Within r2SCAN+D4, Ag2In2Se3S [C2] (remark: doubtful: it includes the strain energy of another functional's geometry) is found to have an E_f of -0.54 eV per atom.

the tin germanide SnGe [P-6m2] was studied in HSE06, where its computed band gap equals 0.00 eV.